First-principles data

When the reaction O-[C5H10F3Si]* + MoCl5 → O-MoCl4* + [C5H10F3Si]Cl at a full inhibitor layer of (dimethylamino)dimethyl(3,3,3-trifluoropropyl)silane (bound by SiMe2(C2H4CF3)(NMe2) + H* → SiC5H10F3* + C2H7N; 2.1 per nm²), less one molecule per cell, on amorphous SiO2 with 4.1 OH/nm² (1.45 nm² supercell) is calculated with r²SCAN+rVV10 (remark: one patch of a glass that a learned potential made; the slab has a lower form), the d_TS(Si–Cl), reacting atoms is 2.40 Å, the d_TS(Mo–O), reacting atoms is 2.33 Å, the d_TS(Si–O), reacting atoms is 1.93 Å and the d_TS(Mo–Cl), reacting atoms is 2.43 Å.

When the reaction O-[C5H13O2Si]* + MoCl5 → O-MoCl4* + [C5H13O2Si]Cl at a full inhibitor layer of trimethoxy(propyl)silane (bound by Si(nPr)(OMe)3 + H* → SiC5H13O2* + CH4O; 2.0 per nm²), less one molecule per cell, on a-WO3 with 4.1 OH/nm² (W native oxide model) (1.46 nm² supercell) is calculated with r²SCAN+rVV10 (remark: an unconfirmed saddle; one patch of a glass that a learned potential made), the d_TS(Si–Cl), reacting atoms is 2.30 Å, the d_TS(Mo–O), reacting atoms is 4.43 Å, the d_TS(Si–O), reacting atoms is 2.22 Å and the d_TS(Mo–Cl), reacting atoms is 2.54 Å.

When the reaction O-[C3H9Si]* + HfCl4 → O-HfCl3* + [C3H9Si]Cl at a full inhibitor layer of (dimethylamino)trimethylsilane (bound by SiMe3(NMe2) + H* → SiC3H9* + C2H7N; 2.8 per nm²) on hydroxylated wurtzite ZnO(0001), with 5.6 bridging OH per nm² (1.44 nm² cell) is calculated with r²SCAN+rVV10 (remark: the polar slab has an unscreened field), the d_TS(Si–Cl), reacting atoms is 2.88 Å, the d_TS(Hf–O), reacting atoms is 2.00 Å, the d_TS(Si–O), reacting atoms is 2.14 Å and the d_TS(Hf–Cl), reacting atoms is 2.43 Å.

We ran r²SCAN+rVV10 on the reaction O-[C3H9Si]* + MoCl5 → O-MoCl4* + [C3H9Si]Cl at a full inhibitor layer of (dimethylamino)trimethylsilane (bound by SiMe3(NMe2) + H* → SiC3H9* + C2H7N; 3.1 per nm²), less one molecule per cell, on m-HfO2(-111) with surface hydroxyls present as bridging OH (2.3 nm⁻²) and terminal OH (2.3 nm⁻²) (1.31 nm² supercell) (remark: other bonds change too; the reference layer relaxed to a lower form) and found that its d_TS(Si–Cl), reacting atoms is 2.35 Å, its d_TS(Mo–O), reacting atoms is 1.80 Å, its d_TS(Si–O), reacting atoms is 1.89 Å and its d_TS(Mo–Cl), reacting atoms is 2.52 Å.

We ran r²SCAN+rVV10 on the reaction O-[C3H9Si]* + MoCl5 → O-MoCl4* + [C3H9Si]Cl at a full inhibitor layer of (dimethylamino)trimethylsilane (bound by SiMe3(NMe2) + H* → SiC3H9* + C2H7N; 2.7 per nm²) on a-MoO3 with 4.1 OH/nm² (Mo native oxide model) (1.46 nm² supercell) (remark: an unconfirmed saddle; one patch of a glass that a learned potential made) and found that its d_TS(Si–Cl), reacting atoms is 2.67 Å, its d_TS(Mo–O), reacting atoms is 2.19 Å, its d_TS(Si–O), reacting atoms is 2.14 Å and its d_TS(Mo–Cl), reacting atoms is 2.38 Å.

When the reaction O-[C5H13O2Si]* + MoCl5 → O-MoCl4* + [C5H13O2Si]Cl* at a full inhibitor layer of trimethoxy(propyl)silane (bound by Si(nPr)(OMe)3 + H* → SiC5H13O2* + CH4O; 2.3 per nm²), less one molecule per cell, on hydroxylated m-ZrO2(-111) with 4.5 bridging OH/nm² (1.33 nm² supercell) is calculated with r²SCAN+rVV10 (remark: an unconfirmed saddle; other bonds change too), the d_TS(Si–Cl), reacting atoms is 3.00 Å, the d_TS(Mo–O), reacting atoms is 1.77 Å, the d_TS(Si–O), reacting atoms is 1.86 Å and the d_TS(Mo–Cl), reacting atoms is 2.66 Å.

When the reaction O-[C3H9Si]* + TiCl4 → O-TiCl3* + [C3H9Si]Cl at a full inhibitor layer of (dimethylamino)trimethylsilane (bound by SiMe3(NMe2) + H* → SiC3H9* + C2H7N; 3.4 per nm²), less one molecule per cell, on amorphous TiO2 with 4.1 OH/nm² (1.46 nm² supercell) is calculated with r²SCAN+rVV10 (remark: one patch of a glass that a learned potential made), the d_TS(Si–Cl), reacting atoms is 2.34 Å, the d_TS(Ti–O), reacting atoms is 1.86 Å, the d_TS(Si–O), reacting atoms is 2.11 Å and the d_TS(Ti–Cl), reacting atoms is 2.43 Å.